At the r²SCAN on HSE06 geometries level, cadmium incorporated on the silicon sublattice (CdSi) in 4H-silicon carbide [P6_3mc] (polytype: 4H, charge: 0, electron spin: 1, site: hexagonal Si, symmetry: ~Cs) (remark: such values missed their lab check; not corrected for spin contamination; values under 150 MHz may be the supercell's) shows an electron spin dipole-dipole part of the fine-structure parameter D of 1673 MHz and a magnitude of the zero-field splitting parameter E (spin-spin contribution only) of 75 MHz.